Simulation summary

Si_Mo–V_S complex in free-standing monolayer 2H-MoS$_{2}$ | dielectric-dependent range-separated hybrid r2SCAN | stable charge state at midgap Fermi level 0.00 e | highest accessible stable charge state q 1 e | lower end of the range of stable charges -1 e
Sb on S's site in free-standing monolayer GaS | HSE | stable charge state at midgap Fermi level -1 e | highest accessible stable charge state q 1 e | lower end of the range of stable charges -1 e
B interstitial inside the layer of free-standing monolayer 1T-PtSe$_{2}$ | HSE | stable charge state at midgap Fermi level 0.00 e | highest accessible stable charge state q 1 e | lower end of the range of stable charges -1 e
Nb on W's site beside C on Se's site in free-standing monolayer 2H-WSe2 | r2SCAN+rVV10 | stable charge state at midgap Fermi level -1 e
Mo_W in freestanding 1L WS$_{2}$ (2H phase, biaxial strain ε = +4%) | r2SCAN+rVV10 | stable charge state at midgap Fermi level 0.00 e
free-standing monolayer phosphorene with an Sn adatom | r2SCAN+rVV10 | stable charge state at midgap Fermi level 0.00 e
GeAsSe (No. 52), boron atom occupying a selenium lattice site, atoms exchanged with reservoirs of the pure elements | rev-vdW-DF2 with HSE06 band edges (remark: not checked against measurements) | most stable charge state with the Fermi level at midgap 1 e
interstitial Mn inside the layer in free-standing monolayer 2H-MoTe2 | r2SCAN+rVV10 | stable charge state at midgap Fermi level 0.00 e